Computed values

PBEsol run on α-cristobalite SiO2(101) surface with 4.9 single silanol groups per nm², band of the Si-O stretch of O bonded to Hf and Si (mixed with the Hf-O stretch of O bonded to Hf and Si; one mode per cell) at the reacting site after the step O-HfI3* + H2S → O-HfI2(SH)* + HI (earlier: HfI4 binds at O-H and loses I as HI), cell area 1.6 nm² (remark: not checked against measurements; the product may have lower forms; rough, from few k-points) finished: per-cell infrared absorption intensity summed over x and y in the surface plane = 190 km/mol
HISS run on rutile tin dioxide (P4_2/mnm), Rh_Sn, net spin moment: 1 μB for charge 0, 0 μB for charge -1 finished: configuration coordinate displacement ΔQ for the 0/-1 transition = 1.01 amu^½ Å, max. atomic displacement, 0/-1 = 0.08 Å
RPBE ΔSCF on r2SCAN+rVV10 geometries run on clean Cu(111) surface, Cl atom (bonded to 3 Cu of the surface) of the adsorbed product of the step WCl5 → WCl4* + Cl*, adsorbed at a surface density of 1.14 × 10¹⁴ per cm² (remark: not checked against measurements; may be in another magnetic state; the product may have lower forms) finished: ΔBE(Cl 2p3/2) vs. Cl bonded to H in HCl(g) (adsorbate-free surface work function Φ added) = -4.59 eV
r2SCAN run on β-silicon nitride, nearest-neighbor H_i–O_N pair, N site type: 3 × Si at mean 1.74 Å, spin polarization 0 μB at q = -2 and 1 μB at q = -3, metastable minimum used for q = -2 (remark: it has rearranged away from the named sites; one charge is never the lowest (negative U); the pair isn't bound at some charges; such barriers missed their lab check, and real ones can be far lower) finished: height of the crossing point above the initial-state minimum in the configuration coordinate diagram, electron capture at q = -2 = 0.25 eV
r2SCAN on HSE06 geometries run on 4H-silicon carbide, Si-site vanadium adjacent to C-site S, 4H polytype, charge 0, spin 3/2, on the quasi-cubic site of C and the quasi-cubic site of Si, about Cs symmetry, nucleus: S with 3 Si at 2.17 Å and 1 V at 2.30 Å, part of the defect, 2.3 Å from the atom with the most spin finished: quadrupole coupling constant (QCC) eQV_zz/h for sulfur-33 = 7.86 MHz, Voronoi spin population of the atom = 0.076 electrons
PBEsol run on Al2Ti (Cmmm), antisite disorder, long-range order parameter 0.74, where 1 is ordered and 0 random, begun with parallel moments (remark: relaxed without spin) finished: typical spacing from one titanium atom to the closest other titanium atom = 2.83 Å, typical separation of Ti from its nearest Al neighbour = 2.73 Å, typical spacing from one aluminum atom to the closest other aluminum atom = 2.76 Å
r2SCAN run on an extra Mg atom in amorphous W36Si14N50, relaxed from the largest voids, mean over sites (remark: a learned potential made the glass) finished: Mg Bader charge in the transition state for the lowest-barrier migration hop = 1.70 e, Bader volume of Mg at the transition state of the easiest hop = 5.5 Å3, Mg magnetic moment at the saddle point of the easiest hop = 0 Bohr magnetons, closest-atom distance from Mg at the transition state of the lowest-barrier diffusion hop = 2.00 Å
PBE0-D3(BJ)//ωB97X-D3(BJ) run on gas-phase dissociative electron attachment e⁻ + InCl(NMe3) → In(NMe3)⁻ (as loosely held pieces) + Cl (remark: not checked against measurements) finished: minimum energy thermochemically required for the reaction at 0 K = 4.41 eV
r2SCAN+rVV10 run on SiMe3(NHSiMe3) adsorbed on hydroxylated hexagonal La2O3(0001), with 10.0 OH per nm², coverage 0.83 per nm², intact (remark: not checked against measurements; one of several forms of this termination; the surface is metastable, as it has a lower form; a bond of the surface opens) finished: adsorption energy (negative if bound) = -1.04 eV
r2SCAN run on InP (F-43m), interstitial F at the P core of the 90° Shockley partial, Burgers vector 1/6⟨112⟩, line along ⟨110⟩, glide plane (111), core structure: glide set, with the double-period reconstruction, one defect per 16.7 Å of line (remark: this method missed its lab check in Si; includes the potential of a charged line, which depends on the cell) finished: E_b to the dislocation (E_b > 0 attractive), E_F − E_VBM = 0.49 eV = 0.81 eV, E_b to the dislocation (E_b > 0 attractive), E_F − E_VBM = 1.03 eV = 0.81 eV
HSE06 run on near-interface Si vacancy in Si3N4/Si(111), depth 7.0 Å in Si (interface 1), site coordinated by 4 Si (remark: one site in one model; one charge is only metastable; this method missed its lab check) finished: (+1/0) charge transition level above the VBM of amorphous Si3N4 = 1.37 eV, E_c − E(+1/0), amorphous Si3N4 = 3.08 eV
r2SCAN run on C (Fd-3m), Be on C's site next to O on C's site, net spin 0 μB at charge 0 and 1 μB at charge -1 (remark: other motions may carry the capture; the carrier changes its orbital on the way; such barriers missed their lab check, and real ones can be far lower) finished: Marcus activation energy for electron capture by the defect in charge state 0 = 0.93 eV, ΔE_b for h⁺ capture (Marcus), initial charge state -1 = 0.21 eV
PBEsol run on 24-formula-unit anatase TiO2 cell containing 2 Ga_Ti and 1 oxygen vacancy (V_O), space group P2/m, lowest-energy configuration sampled, fully relaxed at zero pressure, a ≤ b in the parent anatase frame (remark: the same calculation in r2SCAN+rVV10 missed its lab check; its symmetry isn't settled) finished: soft phonon frequency for polarization along a = 241 cm⁻¹, soft-mode frequency ω_s in the b direction = 221 cm⁻¹, soft-mode frequency along the c axis = 283 cm⁻¹, fractional soft-mode contribution to ε_ion along a = 0.45, soft-mode dielectric strength normalised to the sum over all polar phonons (E ∥ b) = 0.43, relative contribution of the soft mode to the lattice dielectric constant along c = 0.15
r2SCAN+rVV10 with PBEsol's Born charges and ε∞ run on perovskite-type CaTiO3 in which zinc replaces 1 of the titanium atoms and lanthanum replaces 2 of the calcium atoms in 8 formula units, most stable configuration found, fully relaxed, P1 symmetry, pseudocubic a ≤ b ≤ c, clamped single-domain values at 0 K (remark: this method missed its lab check; the perovskite cell's tilts and polarity may come from its cation order; the cell is polar, so this may be a frozen ferroelectric's response; r2SCAN+rVV10 overestimates undoped CaTiO3's permittivity) finished: secant permittivity along a between ±1 MV/cm = 127, electric-field-induced polarisation at 1 MV/cm along the stiffer of the ±a directions = 11.17 μC cm⁻², dielectric energy density under 1 MV/cm applied in the less polarizable sense along a = 4.88 J/cm³, change in a-axis polarization from 0 to 1 MV/cm for the field polarity with the larger response = 11.22 μC cm⁻², volumetric energy density on charging to 1 MV cm⁻¹ in the dielectrically softer sense along a = 4.72 J/cm³
ωB97X-D3(BJ) run on the reactant complex of the gas-phase insertion MoCp2Cl2 + SiCl2 → Mo(SiCl3)Cp2Cl, singlet finished: distance between the Mo and Cl atoms whose bond is broken in the reaction = 2.49 Å, MBO of the Mo–Cl bond that breaks in the reaction = 0.68, d(Mo–Si) for the bond formed by the reaction = 4.26 Å, Mo–Si Mayer BO (bond made in the reaction) = 0.03, d(Si–Cl) for the bond formed by the reaction = 2.37 Å, Si–Cl Mayer BO (bond made in the reaction) = 0.63
r2SCAN run on diamond cubic silicon, nearest-neighbor Al_Si–Al_Si pair, net spin moment: 0 μB for charge 0, 1 μB for charge -1 (remark: such barriers missed their lab check, and real ones can be far lower) finished: height of the crossing point above the initial-state minimum in the configuration coordinate diagram, electron capture at q = 0 = 0.12 eV, Marcus activation energy for electron capture by the defect in charge state 0 = 0.27 eV, ΔE_b for h⁺ capture (Marcus), initial charge state -1 = 0.02 eV
RPBE run on C at the coincidence interface of Cu(111) with Mo(110), one solute atom per 1.11 nm², matched at 10:8 surface cells, rotated by 5.3°, Mo strained by 0.3% and -1.7% (remark: the same calculation in r2SCAN missed its lab check; an idealized interface, with no sites tried inside the Mo; the conductor would break within itself first) finished: Rice-Wang ΔW_sep per solute, solute retained on the cleaved Mo surface (< 0 embrittling) = -0.93 eV
B3LYP-D4/C-PCM run on acid-hydrolytic rupture of the Si–N linkage of Si(NHSiH3)(NH2)2-NH2 (a molecular model of silicon nitride) by H3O⁺ in aqueous media, 3 additional explicit H₂O, etchant at 1 mol L⁻¹, associative reaction path (remark: this method missed its lab check; ωB97M-V's Si-N barriers are far below those from measured etch rates) finished: Gibbs energy change at 25 °C on going from the structure at the foot of the ωB97M-V barrier to the one at its top = 26.4 kJ mol⁻¹
LAK on r2SCAN geometries run on amorphous multicomponent oxide with In, Ga and Zn cations in a mole ratio of 2:3:1, O atom (bonded to 3 In and 1 Zn; 2.74 Å from the defect) at an O vacancy holding one H (charge +1; as H on metal; the missing O was bonded to 1 In, 1 Ga and 2 Zn; nearest metals Zn at 1.9 Å, Zn at 2.0 Å, Ga at 2.1 Å, In at 2.4 Å and In at 3.3 Å) (remark: such values missed their lab check; a learned potential made the glass) finished: ¹⁷O quadrupolar coupling constant C_Q = 1.43 MHz
HISS run on P substituting for In near the pseudomorphic In0.5Ga0.5As/InP(001) interface, 6.8 Å into the InP from interface 1, at a site bonded to 4 P, Fermi level at the VBM of In0.5Ga0.5As, against black P and tetragonal In (remark: one site in one model; a hybrid's energy for a metal is a doubtful reference; not checked against measurements) finished: E_form(q = +2) = 1.86 eV, E_form(q = +1) = 2.46 eV, E_form(q = 0) = 3.21 eV, E_form(q = -1) = 4.67 eV
PBEsol on HSE06 geometries run on zinc-blende gallium phosphide (F-43m), Hf_Ga, charge 0, spin 1/2, about D2 symmetry, nucleus: Ga with 4 P at 2.35 to 2.36 Å, 7.74 Å from the atom with the most spin, mean of 4 alike (remark: the isotropic part lacks core polarization) finished: ⁶⁹Ga isotropic hyperfine coupling = 11.7 MHz, anisotropic part (A∥ − a_iso)/2 of the ⁶⁹Ga hyperfine interaction = 0.41 MHz
r2SCAN+rVV10 run on amorphous silicon oxycarbide with 9% C and no H (modelled as Si42C10O64), reaction Si-C + CH3OH → Si-OCH3 + H-C of one molecule with one Si-C bond, at one 1.94 Å bond picked for a low transition state, with the attacked Si bonded to 3 O and 1 C, and the leaving C to 4 Si at angles of 106°, 110° and 114° to the bond (remark: this method missed its lab check on reaction energies; the glass is a bond-switching model) finished: Gibbs free energy of reaction at 25 °C with each gas at 1 bar = -0.66 eV, Gibbs free energy of reaction at 400 °C with each gas at 1 bar = 0.04 eV, Gibbs free energy of reaction at 900 °C with each gas at 1 bar = 0.93 eV
rev-vdW-DF2 run on bare Al(111) surface, ordered monolayer of the alkyne C6H10 (R-C≡CH → RCC* + ½ H2, R = butyl), 3.63 molecules per square nanometre, with 1 in the computational cell (remark: this kind of calculation missed its lab check; such tilts were far too large) finished: tail tilt angle θ from the surface normal = 59 deg
RPBE ΔSCF on r2SCAN+rVV10 geometries run on bare C54-TiSi2(001), Ta atom (in F4Ta; bonded to 4 F, and to 2 Si of the surface) of reacted TaF5 (split into F4Ta (on Si and Ti) and F (on Ti)), coverage 0.64 per nm² (remark: its lab check passed, but had no case like this; the thin slab distorts; the surface is metastable, as it has a lower form; its calibration, in a metal, may not carry over; other products may be lower; less sure for a transition metal in a compound) finished: Ta 4f7/2 core-level binding energy (CLBE, Fermi-level reference, aligned to one measured peak) = 24.35 eV